monoclinic SrOs2RhIrB4 (P2, #3) by r2SCAN → E_form -0.43 eV per atom
Mg2Ga2(CN2)5 (P-1) by r2SCANh → E_form -0.32 eV per atom